Simulation summary

Cu₃SbSe₄ [I4̄2m] | LDA | electronic density of states near the Fermi level (within about 0.2 eV) 0.306 states/eV per atom